Calculated properties

compound & case & functional & remark & core-level F 1s binding energy (from the vacuum level of the adsorbate-free surface, calibrated to one measured line) [eV] \\
\hline
InGaZnO$_4$ (amorphous, bare surface) & F atom (bonded to C; F-C 1.34 Å; one of 3 alike) of intact adsorbed hexafluoroacetylacetone (enol), coverage 0.86 × 10¹⁴ cm⁻² & PBEsol ΔSCF on r2SCAN+rVV10 geometries & its lab check passed, but had no case like this; one small patch, and a learned potential made the glass; at best metastable, as a reacted form is lower; a bond of the surface opens & 693.49 \\